Simulation summary

With r2SCAN, we obtain for a neutral O interstitial (O_{i}) in B2Co9Ge4 in No. 121 (30-atom supercell) a greatest distance moved by any host atom of 0.316 Å.

Calculations on a neutral Ge interstitial in NbGeAs in P4/nmm (24-atom cell) with r2SCAN yield a greatest distance moved by any host atom of 0.328 Å.

Calculations on neutral Cu on the S site (Cu_{S}) in copper disulphide in No. 205 (24-atom supercell) with r2SCAN yield a greatest distance moved by any host atom of 0.154 Å.

With r2SCAN, we obtain for a neutral K interstitial in KCaAs in P4/nmm (24-atom cell) a greatest distance moved by any host atom of 0.574 Å.

With r2SCAN, we obtain for the neutral Cd self-interstitial (Cd_{i}) in ordered CdS0.5Se0.5 in No. 141 (32-atom supercell) a greatest distance moved by any host atom of 0.584 Å.

With r2SCAN, we obtain for a neutral Li interstitial (Li_{i}) in tetrapotassium cadmium hexachloride in No. 167 (44-atom supercell) a greatest distance moved by any host atom of 0.756 Å.

Calculations on a neutral H interstitial (H_{i}) in intermetallic FeCoNi4 in No. 25 (36-atom supercell) with r2SCAN yield a greatest distance moved by any host atom of 0.076 Å.

Calculations on a neutral Y interstitial in YScN2 in C2/m (32-atom cell) with r2SCAN yield a greatest distance moved by any host atom of 0.582 Å.

Calculations on a neutral C interstitial (C_{i}) in intermetallic Ag2CuAl in No. 10 (32-atom supercell) with r2SCAN yield a greatest distance moved by any host atom of 0.297 Å.

Calculations on a neutral vacant Ti site (Vac_{Ti}) (14-fold site) in intermetallic Ti7Al6 in No. 166 (52-atom supercell) with r2SCAN yield a greatest distance moved by any host atom of 0.588 Å.

With r2SCAN, we obtain for the neutral Zr self-interstitial (Zr_{i}) in intermetallic Zr4Bi3 in No. 220 (28-atom supercell) a greatest distance moved by any host atom of 0.291 Å.

With r2SCAN, we obtain for a neutral B interstitial (B_{i}) in intermetallic Sr2Pd2Zn3 in No. 12 (28-atom supercell) a greatest distance moved by any host atom of 1.197 Å.

With r2SCAN, we obtain for a neutral He interstitial (He_{i}) in X2-scandium monosilicate (32-atom supercell) a greatest distance moved by any host atom of 0.165 Å.

With r2SCAN, we obtain for a neutral H interstitial (H_{i}) in Rh3Ge2 (rhodium germanide) in No. 164 (30-atom supercell) a greatest distance moved by any host atom of 0.092 Å.

Calculations on a neutral Li interstitial (Li_{i}) in HfPt4S2Se8 in No. 164 (45-atom supercell) with r2SCAN+D3(BJ) yield a greatest distance moved by any host atom of 0.203 Å.

Calculations on a neutral Cu interstitial (Cu_{i}) in CaInAlF6 (calcium indium aluminum fluoride) in No. 149 (27-atom supercell) with HSE06 yield a greatest distance moved by any host atom of 0.358 Å.

Calculations on a neutral vacant Ba site (Vac_{Ba}) in barium cuprate in No. 152 (36-atom supercell) with r2SCAN yield a greatest distance moved by any host atom of 0.283 Å.

Calculations on the neutral O self-interstitial (O_{i}) in sodalite-type zinc(II) oxide (24-atom supercell) with r2SCAN yield a greatest distance moved by any host atom of 0.720 Å.

With r2SCAN, we obtain for a neutral vacant Sr site (Vac_{Sr}) in OPScSr in No. 26 (32-atom supercell) a greatest distance moved by any host atom of 0.491 Å.

Calculations on a neutral B interstitial (B_{i}) in intermetallic CoNi7 in No. 225 (32-atom supercell) with PBEsol yield a greatest distance moved by any host atom of 0.140 Å.

With r2SCAN, we obtain for a neutral C interstitial in WMo8 in I4/mmm (27-atom cell) a greatest distance moved by any host atom of 0.355 Å.

With HSE06, we obtain for a neutral H interstitial (H_{i}) in ordered Cd0.4Zn0.6Te in No. 8 (30-atom supercell) a greatest distance moved by any host atom of 0.184 Å.

Calculations on a neutral H interstitial (H_{i}) in SrCaCu2F8 (strontium calcium copper fluoride) in No. 82 (24-atom supercell) with r2SCAN yield a greatest distance moved by any host atom of 1.553 Å.

With r2SCAN, we obtain for the neutral Pt self-interstitial (Pt_{i}) in intermetallic Pt2AgGa in No. 123 (32-atom supercell) a greatest distance moved by any host atom of 2.060 Å.